Calculated properties

DD-PBE0 on HSE06 geometries gives Al on Si's site next to N on O's site in alpha-quartz SiO2 in P3221 (charge +1, spin 1/2, about C1 symmetry, nucleus: O with 2 Si at 1.59 to 1.63 Å, 2.73 Å from the atom with the most spin) an isotropic ¹⁷O hyperfine constant A_iso of -5.76 MHz, an electron–nuclear dipolar coupling constant T for ¹⁷O (A∥ = A_iso + 2T) of -3.47 MHz, an eQV_zz/h at the ¹⁷O nucleus of -5.48 MHz and a Voronoi spin population of the atom of 0.017 electrons.